First-principles data

We ran one-shot HSE06 on r²SCAN+rVV10 orbitals and geometries on a freestanding (101)-oriented HfO2 thin film 8 cation layers thick, cut from the ferroelectric orthorhombic Pca2_1 phase (polar axis ∥ c, double-sided HCl adsorption at 3 per 36 Å² per face) (remark: not checked against measurements; it may have no barrier to the lower form; sensitive to the arrangement of H; only metastable; the k-mesh can miss a band edge) and found that its ionisation energy (polarization's positive face) is 7.54 eV, its ionisation energy (polarization's negative face) is 8.13 eV, its electron affinity (polarization's positive face) is 3.59 eV, its electron affinity (polarization's negative face) is 4.19 eV and its theoretical band gap (counting any surface states) is 3.94 eV.
We ran RPBE//r²SCAN+rVV10 on the reaction CH3* → CH2* + H* (decomposition of an adsorbed fragment; the group's H moves to a surface As atom that is bonded to its site, and its C atom bonds to a surface In atom that is two bonds from its site) at two bonded surface atoms (In-CH3 and As-H) on otherwise clean InAs(110) (1.57 nm² cell) (remark: r2SCAN+rVV10 missed its lab check on barriers) and found that its activation barrier is 3.27 eV and its reverse barrier is 1.38 eV.
When one N atom on free-standing graphene with a six-atom hole (one ring) is calculated with r²SCAN+rVV10 (remark: barely checked against measurements), the binding energy (at its deepest site, against the free atom, positive if bound) is 6.70 eV, the energy relative to ½ N2 (at its deepest site) is -1.93 eV and the energy relative to an adatom on the pristine sheet (at its deepest site) is -6.25 eV.
When the etch step OH(g) → OH (on its neighbour Si and a further Si), with the surface's Si-Si parted (the first reaction of OH• near the Si-Si back bond of (*Si)2Si(OH)2; once the site has reacted with 1 H2O) on Si(111), with one H on each top Si atom (1.15 nm² cell) is calculated with r²SCAN+rVV10 (remark: not checked against measurements; its electronic state is in doubt), the reaction energy (from the separated reactants to the product) is -1.81 eV.
When N_O point defect close to the interface of amorphous Al2O3 on amorphous InGaZnO4 (depth in a-InGaZnO4 = 2.5 Å, relative to interface 1) is calculated with HISS (remark: one site in one model; the glass itself may hold the carrier; includes a wider rearrangement of the stack; the same calculation in HSE06 missed its lab check), the transition level above valence band of amorphous InGaZnO4 (+5/-1) is 2.68 eV.
When the surface reaction HfBr4* + SiI3* → HfBr3* + SiBrI3* on an Si-terminated (210) slab of HfSi (axes b < c < a) is calculated with RPBE//rev-vdW-DF2 (remark: an adsorbate has partly split; close to its periodic image, so may depend on the cell's size; only an estimate, as no saddle converged; a reactant or product has no intact minimum), the activation barrier from the separately adsorbed reactants is 0.97 eV.
We ran rev-vdW-DF2//r²SCAN+rVV10 on the etch step (*N)2(*NH)SiH + H2O(g) → (*N)(*NH)SiH(OH) + *NH (H2O breaking the Si-N back bond (to *N)) on β-Si3N4(0001) surface with 6.0 Si-H and 6.0 NH groups per nm² (simulation cell of 1.50 nm²) (remark: not checked against measurements) and found that its adsorption energy before reaction (negative if bound) is -0.37 eV, its reaction energy (from the separated reactants to the product) is 0.69 eV and its reaction energy (from the separated reactants to the product, at the best site found) is -0.10 eV.
We ran LAK on r²SCAN geometries on a Ga atom (bonded to 5 O; to 4 O without the defect; 2.50 Å from the defect) at an O vacancy (charge +2; the missing O was bonded to 3 Ga; nearest metals Ga at 2.2 Å, Ga at 2.5 Å, Ga at 2.5 Å, Ga at 3.0 Å and Ga at 3.6 Å) in am-Ga2O3 (remark: such values missed their lab check; a learned potential made the glass) and found that its quadrupole coupling C_Q of ⁷¹Ga is -25.1 MHz.
We ran HSE06-D3(BJ)//r²SCAN+rVV10 on the ligand transfer F* + SiHCl3 → Cl* + SiHFCl2, which hands Cl to a top La atom (originally bonded to 9 F) on (0001) LaF3 (surface area of 1.33 nm² per cell) (remark: not checked against measurements) and found that its energy of the most strongly bound state found (relative to the separated reactants) is -1.46 eV.
When antisite arsenic on the boron sublattice in cubic boron arsenide (net magnetization 0 μB (q = +2), 1 μB (q = +1)) is calculated with DFT-r2SCAN (remark: such values missed their lab check), the relaxation energy (charge +2, from the geometry of charge +1) is 0.07 eV, the Huang Rhys factor (charge +2, from the geometry of charge +1) is 2.2, the effective phonon energy (charge +2, along the +2/+1 configuration coordinate) is 33 meV, the relaxation energy (charge +1, from the geometry of charge +2) is 0.07 eV, the Huang Rhys factor (charge +1, from the geometry of charge +2) is 2.2 and the effective phonon energy (charge +1, along the +2/+1 configuration coordinate) is 32 meV.
We ran r²SCAN ΔSCF on a pair made of fluorine substituting for oxygen and an oxygen monovacancy in hafnium orthosilicate (HfSiO4) (I41/amd) (charge +3, atom: O with 2 Si at 1.70 to 1.72 Å and 2 Hf at 2.35 to 2.52 Å, 1.7 Å from the defect) (remark: such values missed their lab check) and found that its core-level O 1s binding-energy shift (relative to the perfect crystal) is 2.97 eV, its initial-state part of the O 1s shift (relative to the perfect crystal) is 2.80 eV and its final-state (screening) part of the O 1s shift (relative to the perfect crystal) is 0.17 eV.
When the reaction PH3(g) → PH2* + H* (dissociative adsorption) at the two atoms of one dimer (bare C and bare C) on otherwise H-covered diamond(001)-2×1 (1.01 nm² cell) is calculated with transition-state theory on rev-vdW-DF2//r²SCAN+rVV10 (remark: r2SCAN+rVV10 missed its lab check on barriers; a lower path may exist), the log10 of the rate of crossing the barrier in s⁻¹ (from the gas at 1 Torr, per free site, 700 °C) is 3.3, the log10 of the rate of crossing the barrier in s⁻¹ (from the gas at 1 Torr, per free site, 900 °C) is 3.5 and the log10 of the rate of crossing the barrier in s⁻¹ (from the gas at 1 Torr, per free site, 1100 °C) is 3.6.